First-principles data

With r²SCAN, we obtain for Ti3AlN2 MAX phase a volume of 11.8 A^3/atom.
Calculations on SnZr4Ca4Ge7O28 (P1, triclinic) with r²SCAN yield a volume of 13.6 A^3/atom.